First-principles data

Q: What does DFT (r2SCAN) give for TiPd7Cu4 (P-3m1)?
A: The reflectance at a wavelength of 450 nm is 60 %, the reflectance at a wavelength of 550 nm is 64 %, the reflectance at a wavelength of 633 nm is 67 % and the reflectance at a wavelength of 650 nm is 66 %.

Task: estimate the DFT (r2SCAN) result for Nb2Fe3Ir (No. 194).
Answer: reflectance at a wavelength of 450 nm 56 %, reflectance at a wavelength of 550 nm 60 %, reflectance at a wavelength of 633 nm 61 % and reflectance at a wavelength of 650 nm 62 %

Q: What does DFT (r2SCAN) give for Y2ScMgO (No. 123)?
A: The reflectance at a wavelength of 450 nm is 50 %, the reflectance at a wavelength of 550 nm is 53 %, the reflectance at a wavelength of 633 nm is 51 % and the reflectance at a wavelength of 650 nm is 50 %.

Task: estimate the r²SCAN+rVV10 result for NaCuTeSe3 (No. 11).
Answer: reflectance at a wavelength of 450 nm 45 %, reflectance at a wavelength of 550 nm 47 %, reflectance at a wavelength of 633 nm 46 % and reflectance at a wavelength of 650 nm 46 %

Task: estimate the DFT (r2SCAN) result for NiBiAs (No. 31).
Answer: reflectance at a wavelength of 450 nm 60 %, reflectance at a wavelength of 550 nm 62 %, reflectance at a wavelength of 633 nm 64 % and reflectance at a wavelength of 650 nm 64 %

Q: What does DFT (r2SCAN) give for Zr4GaGe7 (No. 119)?
A: The reflectance at a wavelength of 450 nm is 56 %, the reflectance at a wavelength of 550 nm is 57 %, the reflectance at a wavelength of 633 nm is 56 % and the reflectance at a wavelength of 650 nm is 56 %.

Q: What does DFT (r2SCAN) give for YFeNiP2 (No. 119)?
A: The reflectance at a wavelength of 450 nm is 44 %, the reflectance at a wavelength of 550 nm is 46 %, the reflectance at a wavelength of 633 nm is 47 % and the reflectance at a wavelength of 650 nm is 49 %.

Q: What does DFT (r2SCAN) give for RuIr3Ga4 (No. 139)?
A: The reflectance at a wavelength of 450 nm is 47 %, the reflectance at a wavelength of 550 nm is 43 %, the reflectance at a wavelength of 633 nm is 45 % and the reflectance at a wavelength of 650 nm is 46 %.

Q: What does r²SCAN+rVV10 give for Sr2LaTe3 (No. 164)?
A: The reflectance at a wavelength of 450 nm is 22 %, the reflectance at a wavelength of 550 nm is 13 %, the reflectance at a wavelength of 633 nm is 9 % and the reflectance at a wavelength of 650 nm is 11 %.

Task: estimate the DFT (r2SCAN) result for SrLaMg2 (No. 123).
Answer: reflectance at a wavelength of 450 nm 46 %, reflectance at a wavelength of 550 nm 61 %, reflectance at a wavelength of 633 nm 53 % and reflectance at a wavelength of 650 nm 52 %

Task: estimate the DFT (r2SCAN) result for ScCuAu2 (No. 59).
Answer: reflectance at a wavelength of 450 nm 43 %, reflectance at a wavelength of 550 nm 47 %, reflectance at a wavelength of 633 nm 62 % and reflectance at a wavelength of 650 nm 64 %

Task: estimate the r²SCAN+rVV10 result for Ba5Au2O2 (C2/m).
Answer: reflectance at a wavelength of 450 nm 7 %, reflectance at a wavelength of 550 nm 36 %, reflectance at a wavelength of 633 nm 48 % and reflectance at a wavelength of 650 nm 48 %

Task: estimate the DFT (r2SCAN) result for Hf5NbRu4 (No. 123).
Answer: reflectance at a wavelength of 450 nm 47 %, reflectance at a wavelength of 550 nm 52 %, reflectance at a wavelength of 633 nm 56 % and reflectance at a wavelength of 650 nm 56 %

Task: estimate the DFT (r2SCAN) result for Sr2MgPt4Sn3 (No. 115).
Answer: reflectance at a wavelength of 450 nm 43 %, reflectance at a wavelength of 550 nm 57 %, reflectance at a wavelength of 633 nm 55 % and reflectance at a wavelength of 650 nm 58 %

Q: What does DFT (r2SCAN) give for Y5Ru4In (P4/mmm)?
A: The reflectance at a wavelength of 450 nm is 41 %, the reflectance at a wavelength of 550 nm is 44 %, the reflectance at a wavelength of 633 nm is 51 % and the reflectance at a wavelength of 650 nm is 52 %.

Task: estimate the DFT (r2SCAN) result for La3Ge4 (Cmcm).
Answer: reflectance at a wavelength of 450 nm 51 %, reflectance at a wavelength of 550 nm 54 %, reflectance at a wavelength of 633 nm 53 % and reflectance at a wavelength of 650 nm 53 %

Q: What does DFT (r2SCAN) give for Au2InAl2 (No. 194)?
A: The reflectance at a wavelength of 450 nm is 67 %, the reflectance at a wavelength of 550 nm is 57 %, the reflectance at a wavelength of 633 nm is 58 % and the reflectance at a wavelength of 650 nm is 60 %.

Task: estimate the DFT (r2SCAN) result for Ca2Pt2Zn3 (No. 12).
Answer: reflectance at a wavelength of 450 nm 45 %, reflectance at a wavelength of 550 nm 60 %, reflectance at a wavelength of 633 nm 67 % and reflectance at a wavelength of 650 nm 68 %

Q: What does DFT (r2SCAN) give for Au9In4 (P-43m)?
A: The reflectance at a wavelength of 450 nm is 70 %, the reflectance at a wavelength of 550 nm is 75 %, the reflectance at a wavelength of 633 nm is 78 % and the reflectance at a wavelength of 650 nm is 78 %.

Q: What does DFT (r2SCAN) give for Ce2Si7 (No. 65)?
A: The reflectance at a wavelength of 450 nm is 63 %, the reflectance at a wavelength of 550 nm is 64 %, the reflectance at a wavelength of 633 nm is 66 % and the reflectance at a wavelength of 650 nm is 67 %.

Q: What does r²SCAN+rVV10 give for C26H22N6S8 (No. 2)?
A: The reflectance at a wavelength of 450 nm is 11 %, the reflectance at a wavelength of 550 nm is 9 %, the reflectance at a wavelength of 633 nm is 16 % and the reflectance at a wavelength of 650 nm is 15 %.

Q: What does DFT (r2SCAN) give for Sc4RhPd3 (No. 123)?
A: The reflectance at a wavelength of 450 nm is 23 %, the reflectance at a wavelength of 550 nm is 43 %, the reflectance at a wavelength of 633 nm is 54 % and the reflectance at a wavelength of 650 nm is 56 %.

Task: estimate the r²SCAN+rVV10 result for Bi3Sb2Te2 (C2/m).
Answer: reflectance at a wavelength of 450 nm 60 %, reflectance at a wavelength of 550 nm 59 %, reflectance at a wavelength of 633 nm 59 % and reflectance at a wavelength of 650 nm 58 %

Q: What does DFT (r2SCAN) give for ZnGaSn2 (P4/mmm)?
A: The reflectance at a wavelength of 450 nm is 89 %, the reflectance at a wavelength of 550 nm is 87 %, the reflectance at a wavelength of 633 nm is 89 % and the reflectance at a wavelength of 650 nm is 89 %.

Task: estimate the DFT (r2SCAN) result for Pd5Ag2Sb (No. 139).
Answer: reflectance at a wavelength of 450 nm 57 %, reflectance at a wavelength of 550 nm 60 %, reflectance at a wavelength of 633 nm 63 % and reflectance at a wavelength of 650 nm 64 %

Task: estimate the DFT (r2SCAN) result for CuZnGaF6 (P-31c).
Answer: reflectance at a wavelength of 450 nm 5 %, reflectance at a wavelength of 550 nm 5 %, reflectance at a wavelength of 633 nm 6 % and reflectance at a wavelength of 650 nm 6 %

Q: What does DFT (r2SCAN) give for RuRh3Pt4 (C2/m)?
A: The reflectance at a wavelength of 450 nm is 77 %, the reflectance at a wavelength of 550 nm is 81 %, the reflectance at a wavelength of 633 nm is 82 % and the reflectance at a wavelength of 650 nm is 83 %.

Task: estimate the DFT (r2SCAN) result for MgHfRh2 (P4/mmm).
Answer: reflectance at a wavelength of 450 nm 50 %, reflectance at a wavelength of 550 nm 51 %, reflectance at a wavelength of 633 nm 54 % and reflectance at a wavelength of 650 nm 55 %

Task: estimate the DFT (r2SCAN) result for Mg8Ga2Ge (No. 12).
Answer: reflectance at a wavelength of 450 nm 72 %, reflectance at a wavelength of 550 nm 70 %, reflectance at a wavelength of 633 nm 69 % and reflectance at a wavelength of 650 nm 69 %

Q: What does DFT (r2SCAN) give for ZrNiRhPt (No. 47)?
A: The reflectance at a wavelength of 450 nm is 61 %, the reflectance at a wavelength of 550 nm is 60 %, the reflectance at a wavelength of 633 nm is 56 % and the reflectance at a wavelength of 650 nm is 55 %.

Q: What does DFT (r2SCAN) give for Sc3Rh4Sn (R-3m)?
A: The reflectance at a wavelength of 450 nm is 35 %, the reflectance at a wavelength of 550 nm is 40 %, the reflectance at a wavelength of 633 nm is 45 % and the reflectance at a wavelength of 650 nm is 46 %.

Q: What does DFT (r2SCAN) give for CaAgSn2 (No. 123)?
A: The reflectance at a wavelength of 450 nm is 68 %, the reflectance at a wavelength of 550 nm is 71 %, the reflectance at a wavelength of 633 nm is 71 % and the reflectance at a wavelength of 650 nm is 72 %.